DFT results

Q: What does DFT (r2SCAN) give for a neutral Ga-on-Co antisite in RuCoGaSi [F-43m] (32-atom cell)?
A: The average outward relaxation of the first-neighbor shell around the defect is 0.081 angstrom and the maximum host-atom displacement Δr_max is 0.093 angstrom.

Task: estimate the DFT (r2SCAN) result for a neutral Zn-on-Te antisite (site 3 of 3) in Cd3Zn2Te5 [I-4m2] (30-atom cell).
Answer: average outward relaxation of the first-neighbor shell around the defect -0.184 angstrom and maximum host-atom displacement Δr_max 0.843 angstrom

Task: estimate the DFT (r2SCAN) result for a neutral magnesium-on-zinc antisite (Mg_Zn) in MgZn2Te3 [I-4m2] (30-atom supercell).
Answer: average outward relaxation of the first-neighbor shell around the defect 0.111 angstrom and maximum host-atom displacement Δr_max 0.126 angstrom

Task: estimate the hybrid DFT (HSE06) result for a neutral La vacancy in LaScO3 [P21/m] (30-atom cell).
Answer: average outward relaxation of the first-neighbor shell around the defect 0.262 angstrom and maximum host-atom displacement Δr_max 0.487 angstrom

Task: estimate the DFT (r2SCAN) result for a neutral titanium-on-molybdenum antisite (Ti_Mo) (next to 2 Co, 10 Mo and 2 Ti) in TiMo6Co [C2/m] (24-atom supercell).
Answer: average outward relaxation of the first-neighbor shell around the defect 0.004 angstrom and maximum host-atom displacement Δr_max 0.026 angstrom

Q: What does rVV10 give for the neutral tellurium vacancy (V_Te) (site 1 of 3) in W3MoS5Te3 [P3m1] (36-atom supercell)?
A: The average outward relaxation of the first-neighbor shell around the defect is -0.104 angstrom and the maximum host-atom displacement Δr_max is 0.112 angstrom.

Q: What does DFT-PBEsol give for the neutral silicon vacancy (Vac_Si) (next to 3 Co and 6 V) in VCoSi [P-62m] (27-atom supercell)?
A: The average outward relaxation of the first-neighbor shell around the defect is -0.162 angstrom and the maximum host-atom displacement Δr_max is 0.253 angstrom.

Task: estimate the DFT (r2SCAN) result for the neutral platinum vacancy (V_Pt) in Rh3PtGa2 [P2/m] (24-atom supercell).
Answer: average outward relaxation of the first-neighbor shell around the defect -0.037 angstrom and maximum host-atom displacement Δr_max 0.114 angstrom

Task: estimate the DFT (r2SCAN) result for a neutral Cu vacancy (site 1 of 2) in MgCu6Al [P-6m2] (24-atom cell).
Answer: average outward relaxation of the first-neighbor shell around the defect -0.010 angstrom and maximum host-atom displacement Δr_max 0.181 angstrom

Q: What does DFT-PBEsol give for a neutral nickel-on-gold antisite (Ni_Au) in TbNi4Au [F-43m] (24-atom supercell)?
A: The average outward relaxation of the first-neighbor shell around the defect is -0.030 angstrom and the maximum host-atom displacement Δr_max is 0.051 angstrom.

Task: estimate the DFT (r2SCAN) result for the neutral titanium vacancy (V_Ti) in Ba3Ti2SnO9 [Cmm2] (30-atom supercell).
Answer: average outward relaxation of the first-neighbor shell around the defect 0.187 angstrom and maximum host-atom displacement Δr_max 0.310 angstrom

Q: What does r2SCAN+rVV10 give for the neutral selenium vacancy (V_Se) (site 2 of 4) in WMo3Se8 [Imm2] (24-atom supercell)?
A: The average outward relaxation of the first-neighbor shell around the defect is -0.043 angstrom and the maximum host-atom displacement Δr_max is 0.050 angstrom.